First-principles data

At the B3LYP-D4/C-PCM level, the intermediate in the aqueous cleavage of the Si-O bond of Si(CH3)2(OH)-OSi(OH)3 (a cluster model of a low-k organosilicate) by HF with HCl (3 further explicit waters, etchant at 1 mol/L, its parts already together, associative path; at this point: adduct) shows a silicon–oxygen separation along the bond to the leaving group of 1.661 Å, a Si-F bond length (entering group) of 1.792 Å and a bond angle between the newly attached and departing groups of 92 deg.